Simulation summary

Q: What does PBEsol give for the band of the Hf-O stretch of OH bonded to two Hf (the lower in wavenumber of 2 such; one mode per cell) at the reacting site before the step O-HfCl3* + H2O → O-HfCl2(OH)* + HCl (earlier: HfCl4 binds at O-H and loses Cl as HCl) on hydroxylated monoclinic HfO2(-111), with 2.3 terminal OH and 2.3 bridging OH per nm² (1.3 nm² cell) (remark: such values missed their lab check in r2SCAN+rVV10; less sure, as it couples to atoms that were held)?
A: The harmonic frequency ω is 425 1/cm.

Task: estimate the DD-r²SCAN result for Cu_La in hexagonal lanthanum oxide (net magnetization 1 μB (q = +1), 0 μB (q = 0)) (remark: it has rearranged away from the named sites; the same atoms are lower as another defect; such values missed their lab check).
Answer: FWHM at 0 K of the luminescence from electron capture by a centre of charge +1 0.47 eV